DFT results

formula & symmetry & case & experiment & functional & remark & result \\
\hline
YFePdSi2 & I-4m2 & neutral Fe interstitial, 25-atom cell & - & r2SCAN & - & maximum atomic displacement in the host lattice 0.286 angstrom \\
MnCoGe & P63/mmc & - & saturation moment per atom = 0.9 μB (Ni2In type) & HSE06 & - & net spin moment 1.49 Bohr magnetons per atom \\
Co$_2$Ni$_3$Cu$_2$ & Cm, monoclinic & - & - & PET-OMat-S (machine-learned potential) & - & polycrystalline shear modulus in the Voigt-Reuss-Hill approximation 79.44 GPa; aggregate Young's modulus Y (VRH) 208.1 GPa; maximum phonon frequency at Γ (simulation cell) 271.1 1/cm; mixing enthalpy with respect to C2/m Co$_5$Cu$_2$ and C2/m Ni$_5$Cu$_2$ -4.893 meV per atom; ν$_{VRH}$ 0.310; longitudinal wave speed c$_L$ in a polycrystal 5.651 km s⁻¹ \\
FrVTe$_2$ & C2/c, monoclinic & - & - & PBEsol & - & electronic DOS in a window of about ±0.2 eV centered on the Fermi energy 0.633 states/eV per atom; degree of spin polarisation around E$_F$ -44.01 %; highest spin magnetic moment among all atomic sites 0.534 μ_B \\
Au$_2$ZnAl$_2$ & Pmmn, orthorhombic & - & - & LDA & - & electronic DOS in a window of about ±0.2 eV centered on the Fermi energy 0.231 states/eV per atom \\
Ir$_3$Zn$_7$ & P$\bar{1}$, triclinic & Al$_\text{Zn}$ defect (site 4 of 4), sublattice concentration 1/21 & - & r2SCAN & - & substitution energy -0.51 eV \\
ZrSc3N4 & Pm-3m & P substituting for N (next to 6 Sc), 1 in 16 & - & r2SCAN & - & unit-cell edge length a 4.577 angstrom; mean dopant-site bond length (CN = 6) 2.427 angstrom; ΔV/V (per-atom volumes) 3.497 % \\
Ga$_4$Al$_2$PAs$_5$ & P1, triclinic & Al$_\text{i}^{0}$ defect, 24 atoms per supercell, pure elements as reference & - & PBEsol+D3(BJ) & doubtful: it includes the strain energy of another functional's geometry & defect formation energy 2.25 eV \\
TaNb$_2$W$_2$Si$_{10}$(001) surface & Fmmm, orthorhombic & 11.4 Å thick film & - & PBEsol & - & surface energy σ 2.59 J/m2 \\
Ge$_2$SiC & Pm, monoclinic & P$_\text{Si}$ defect (next to 3 C), sublattice concentration 1/6 & - & PBEsol & - & substitution energy 1.54 eV \\
TlMnAsI$_6$(11$\bar{2}$0) surface & P312, trigonal & 3.7 Å thick film & - & HSE06 & - & VBM depth below vacuum 6.40 eV \\
TiMoAl4 & I-4m2 & neutral Al vacancy (next to 8 Al and 4 Mo), 48-atom cell & - & HSE06 & - & electronic DOS in a window of about ±0.4 eV centered on the Fermi energy 0.430 states/eV per atom \\
Sc3IrGa2Al3 & P-62m & - & - & PBEsol & - & bulk elastic modulus 110 GPa \\
barium fluorotitanate & - & (11$\bar{2}$0) surface slab, with a thickness of about 7 Å & - & mBEEF & - & calculated band gap 5.37 eV \\
KNaSr$_2$Cl$_6$ & R3, rhombohedral & Ba$_\text{K}$ defect, sublattice concentration 1/4 & - & r2SCAN & - & unit-cell edge length a 7.493 angstrom; cell length c 19.26 angstrom; mean dopant-site bond length (CN = 6) 3.161 angstrom; ΔV/V (per-atom volumes) 0.162 % \\
Sc$_6$WSb$_2$ & P31m, trigonal & Zr$_\text{Sc}$ defect (11-fold site), sublattice concentration 1/18 & - & r2SCAN & - & substitution energy 0.37 eV \\